formula; system; theory; remark; reaction energy (from the separated reactants to the adsorbed products) [eV]; reaction energy (from the separated reactants to the separated products) [eV]
a-SiO2 (4.1 OH/nm²); "reaction Mo(CO)6 → Mo(CO)5* + CO at a full inhibitor layer of 2,2,6,6-tetramethyl-3,5-heptanedione (enol) (bound by Hthd + OH* → C11H19O2* + H2O; 1.4 per nm²), less one molecule per cell,, 1.45 nm² of surface per supercell"; rev-vdW-DF2//r2SCAN+rVV10; "not checked against measurements; one patch of a glass that a learned potential made; the slab has a lower form"; 0.13; 0.39